Simulation summary

gas-phase dissociation Al(MeCp)Me⁻ (rearranged) → Al(MeCp) + CH3⁻ by ωB97M-V//ωB97X-D3(BJ) (remark: not checked against measurements) -> D(0 K) 1.99 eV
H2Se adsorbed on amorphous HfO2 with 6.7 OH per nm², coverage 0.84 per nm², intact by rev-vdW-DF2//r2SCAN+rVV10 (remark: not checked against measurements; one small patch, and a learned potential made the glass) -> adsorption energy (negative if bound) -0.54 eV
gas-phase dissociative ionization e⁻ + SnMe3(NCO) → SnMe2(NCO)⁺ + CH3 + 2 e⁻ by B2GP-PLYP-D3(BJ)//ωB97X-D3(BJ) (remark: not checked against measurements) -> thermochemical threshold at 0 K 9.84 eV
a free-standing (110) film of 6 cation layers cut from tetragonal (P42/nmc) Hf0.5Zr0.5O2, indexed on a 3.6 × 3.6 × 5.2 Å cell, Hf and Zr in alternate planes, with 1 × (O replaced by 2 F) on each face per 26 Å² cell by one-shot HSE06 on r2SCAN+rVV10 orbitals and geometries (remark: not checked against measurements; it may have no barrier to the lower form; only metastable; the k-mesh can miss a band edge) -> EEA from the bulk CB edge on the high-vacuum-level side of the film 3.29 eV, χ (bulk CBM, lower-E_vac side) 3.23 eV
MeOH adsorbed on Si(111), with one H on each top Si atom, coverage 0.87 per nm², intact by RPBE-D3//r2SCAN+rVV10 (remark: not checked against measurements) -> adsorption energy (negative if bound) -0.17 eV
loss of the CH3C(CH)C(CH2)CH3 ligand from adsorbed Ru(CH3C(CH)C(CH2)CH3)(CO)3, giving Ru(CO)3* + CH3C(CH)C(CH2)CH3*, on Ru(0001) by RPBE//rev-vdW-DF2 (remark: the top lies below the separated reactants or products) -> intrinsic activation energy of the surface step, from the adsorbed reactant -0.09 eV
an N vacancy near the interface of Si3N4 on the polar faces of GaN, 3.4 Å into the amorphous Si3N4 from interface 1, the Ga face, (0001), of GaN against Si3N4, total charge +2, reaction: H in the N vacancy → the vacancy + H on a nearby anion by HSE06 + transition-state theory with a kT/h prefactor (remark: one path at one site in one model; the reactants have a lower arrangement; not checked against measurements) -> log10 of the ZPE-corrected forward rate constant in s⁻¹ at 125 °C -5.6, log10 of the ZPE-corrected forward rate constant in s⁻¹ at 400 °C 2.2
bare W(110), C atom (in C8H10O2Ru; bonded to O and Ru, and to 3 W of the surface) of the adsorbed product of the step Ru(dmbd)(CO)3 → Ru(dmbd)(CO)2* + CO* (dmbd = 2,3-dimethylbutadiene), coverage 0.88 per nm² by r2SCAN+rVV10 (remark: the product may have lower forms) -> internuclear distance of the carbon-oxygen bond 1.36 Å, internuclear distance of the carbon-ruthenium bond 2.00 Å, min. C-W bond length (to surface) 2.09 Å, maximum C–W bond distance to the substrate 2.44 Å, height relative to the topmost heavy atom of the surface before adsorption 1.4 Å
NH2/NH-terminated β-Si3N4(0001) with 6.0 NH2 nm⁻² and 6.0 NH nm⁻², Cl atom (in Cl3H2NTa; bonded to Ta; one of 3 alike) of the adsorbed product of the step N-TaCl4* + NH3 → N-TaCl3(NH2)* + HCl (earlier: TaCl5 binds at N-H and loses Cl as HCl), coverage 0.67 per nm² by r2SCAN ΔSCF on r2SCAN+rVV10 geometries (remark: not checked against measurements; the product may have lower forms) -> ΔBE(Cl 2p3/2) relative to the site-averaged value for Cl bonded to Ta in gas-phase TaCl5 -3.50 eV, initial-state part of the Cl 2p3/2 shift (relative to Cl bonded to Ta in gaseous TaCl5, the mean over its unlike such atoms) -2.72 eV, final-state (screening) part of the Cl 2p3/2 shift (relative to Cl bonded to Ta in gaseous TaCl5, the mean over its unlike such atoms) -0.78 eV
SiClCH3 adsorbed on Si-terminated Mo5Si3(110) by optB88-vdW//rev-vdW-DF2 (remark: the same calculation in rev-vdW-DF2 missed its lab check) -> formation energy referenced to gas-phase CH4, SiH4, HCl and H2 -1.70 eV
zinc-blende InAs, Zr-on-In substitution, with the pure elements as reservoirs by rev-vdW-DF2 with HSE06 band edges (remark: not checked against measurements) -> ΔHf (EF = E_VBM + Eg/2) -0.54 eV, q minimizing the formation energy E_f(q) at EF = Eg/2 above the VBM 1 e
gas-phase dissociative electron attachment e⁻ + GeMeBr3 → GeBr3⁻ + CH3 by CCSD(T)//ωB97X-D3(BJ) (remark: not checked against measurements) -> thermochemical threshold at 0 K -0.61 eV
one fluorine atom on defect-free free-standing single-layer hexagonal BN by RPBE-D3(0) on r2SCAN+rVV10 geometries (remark: r2SCAN+rVV10 missed the one such barrier measured; bonds of the sheet break open; the atom probably desorbs more easily than it passes; partly strain, at r2SCAN+rVV10's lattice constant) -> activation energy for crossing the sheet from the site where it lands 5.37 eV
Mg–K pair (neutral atoms, isolated), lowest electronic state found, spin-unrestricted by scalar-relativistic Hartree-Fock (remark: unlike r2SCAN's) -> net number of unpaired electrons at 0.6 Å 1
a Ta vacancy in a stack of amorphous Al2O3 between TaN(001) electrodes with 4.8 more O per nm², in the electrode's outer plane at interface 1, at a site bonded to 5 N + 1 O, 8.0×10¹³ per cm² by hybrid DFT (HSE06) (remark: one site in one model; a hybrid's energy for a metal is a doubtful reference; not checked against measurements) -> formation energy at the electrode's Fermi level (against bcc Ta) 1.31 eV
a-Al2O3 with a surface OH coverage of 7.2 per nm², reaction O-H* + B2H6 → O-B2H5* + H2, 1.11 nm² cell, gas at 10 Pa by transition-state theory on rev-vdW-DF2//r2SCAN+rVV10 (remark: this method missed its lab check on sticking probabilities; a higher saddle may lie on the way; one patch of a glass that a learned potential made; other bonds change too; the slab has a lower form) -> log kb (base 10, backward reaction, s⁻¹) at 250 °C 0.8, log10 of the reaction probability per impingement at T = 250 °C -6.2
Pca2₁ HfO2 with 12.5% Sc on cation sites and 6.25% F on anion sites, stress-free, one quasi-random Hf28Sc4O60F4 cell by r2SCAN+rVV10 -> Sc effective coordination number 6.9, average bond distance of Sc to its bonded neighbors 2.147 Å, Hf effective coordination number 6.7, average bond distance of Hf to its bonded neighbors 2.128 Å, O effective coordination number 3.4, average bond distance of O to its bonded neighbors 2.125 Å
[Ge(H3SiO4)(OH)3](aq), tetrahedral, singlet, ligand bound by 1 O, protonated at O ×3; ligand, in any protonation state: silicate by ωB97M-V/SMD//B3LYP-D4 with 12 explicit outer waters -> Σq_IAO(outer H2O) 0.24 e
an isolated pair of neutral Co and Ir atoms, lowest electronic state found, relative to the separate atoms by scalar-relativistic LDA (remark: not checked against measurements) -> pair potential V(r) at r = 0.8 Å 403.8 eV, pair potential V(r) at r = 0.9 Å 232.5 eV
gas-phase DEA reaction e⁻ + AsH → As⁻ + H by ωB97M-V//ωB97X-D3(BJ) (remark: not checked against measurements) -> thermochemical threshold at 0 K 1.98 eV
α-quartz SiO2 [P3221], Zr on Si's site next to a vacancy of Si, charge -1, spin 1/2, about C1 symmetry, nucleus: Zr with 6 O at 1.96 to 2.42 Å, part of the defect, 2.42 Å from the atom with the most spin by PBEsol on HSE06 geometries -> CQ(⁹¹Zr) -57.6 MHz, ∫(ρ↑ − ρ↓) dV over the atom's Voronoi cell -0.005 electrons
amorphous ternary oxide containing indium and gallium in a mole ratio of 1 to 5, O atom (bonded to 3 Ga; 2.98 Å from the defect) at an O vacancy (charge 0; the missing O was bonded to 3 Ga; nearest metals Ga at 1.5 Å, Ga at 1.8 Å, Ga at 2.1 Å, Ga at 3.2 Å and Ga at 3.5 Å) by LAK on r2SCAN geometries (remark: such values missed their lab check; a learned potential made the glass) -> ¹⁷O quadrupolar coupling constant C_Q 6.81 MHz
Bi2Te3-type In2Te3 [R-3m], r2SCAN structure by DFT (PBEsol) (remark: without dispersion, so weakly bound layers or chains may lie too far apart) -> average carrier speed at the Fermi level 5.40 ×10⁵ m/s
gas-phase dissociative electron attachment e⁻ + SiCl2(OEt) → SiCl(OEt) + Cl⁻ by PBE0-D3(BJ)//ωB97X-D3(BJ) (remark: not checked against measurements) -> thermochemical threshold at 0 K -0.67 eV
monoclinic ZrO2 [P21/c], Co-on-Zr substitution, net spin 5 μB at charge +2 and 4 μB at charge +1 by DFT (r2SCAN) (remark: the same atoms are lower as another defect; the spin is unsure; one charge would lose its carrier to a band; the host also self-traps holes; such energies were too low in their lab check) -> vertical excitation energy from the VBM to the defect level, initial charge state +2 0.67 eV
ZrCp(NMe2)3 adsorbed on a free monolayer of h-BN, coverage 0.74 per nm², intact by r2SCAN+rVV10 -> adsorbate charge state from Bader charge analysis (net charge, electron gain negative) 0.00 e, adsorption-induced vacuum level shift -0.04 eV
a-InGaZnO4 with a surface OH coverage of 6.9 per nm², tricarbonyl(trimethylenemethane)ruthenium adsorbed on a full inhibitor layer of butanethiol (bound by BuSH + OH* → C4H9S* + H2O; 5.2 per nm²), less one molecule per cell,, 1.16 nm² cell by r2SCAN+rVV10 (remark: one patch of a glass that a learned potential made; the slab has a lower form) -> shortest intermolecular H···H contact (molecule to inhibitor) 2.25 Å, precursor Ru height above the top non-hydrogen atom of the undisturbed layer 2.3 Å, q_Bader of the adsorbed molecule 0.00 e
O-covered Mo(110) (0.50 ML, threefold sites, 2×1), surface O atom (bonded to 3 Mo, and to Ru of the adsorbate; 0.1 Å above the adsorbate-free surface's top heavy atom) beside reacted tricarbonyl(2,3-dimethylbutadiene)ruthenium (split into C8H10O2Ru (on Mo and O) and CO (on Mo)), coverage 0.89 per nm² by PBEsol ΔSCF on r2SCAN+rVV10 geometries (remark: its lab check passed, but had no case like this; other products may be lower) -> O 1s binding energy (referenced to the Fermi level, calibrated to one measured line) 530.78 eV
fluorinated wurtzite ZnO(10-10), with 11.9 F per nm², band of the antisymmetric Zn-F stretch of F bonded to two Zn (mixed with the skeletal bend at Zn bonded to two F and two O; skeletal bend at Zn bonded to four F and O; the higher in wavenumber of 2 such; 8 modes per cell), 1.3 nm² cell by rev-vdW-DF2 (remark: not checked against measurements) -> per-cell infrared absorption intensity for light polarized normal to the surface 5.3 km/mol
Σ3 (111)[1-10] symmetric tilt grain boundary in fcc Rh, pulled along its normal at 0 K with the lateral lattice held, 12-site bicrystal 2.7 Å across at its narrowest with boundaries 13 Å apart, 450 eV cutoff, strain counted from the clean bicrystal's length by DFT (r2SCAN) -> distance between the Rh-Rh neighbours that the load stretches most (at 0% strain) 2.69 Å, radius of the largest empty sphere between nuclei at 0% strain 1.8 Å
CaF2 surface with (111) orientation, ligand transfer F* + BCl3 → Cl* + BFCl2, which hands Cl to a top Ca atom (originally bonded to 7 F), 1.52 nm² cell by HSE06-D3(BJ)//r2SCAN+rVV10 (remark: not checked against measurements) -> initial-state adsorption energy E_ads (negative values indicate binding) -1.46 eV, overall reaction energy, separated reactants to separated products -0.87 eV, energy of the adsorbed product state with respect to the separated reactants -1.22 eV, ΔE_des of the gaseous product 0.36 eV
transition state of the gas-phase oxidative addition Pt(CH3)2(cod) + SiH2Cl2 → PtH(SiHCl2)(CH3)2(cod), singlet path; cod: 1,5-cyclooctadiene by ωB97X-D3(BJ) -> breaking Si–H bond length 1.56 Å, Si-H Mayer bond order (breaking bond) 0.74, forming Pt–Si bond length 2.61 Å, Mayer bond order between the bond-forming Pt and Si atoms 0.36, forming Pt–H bond length 1.82 Å, Mayer bond order between the bond-forming Pt and H atoms 0.21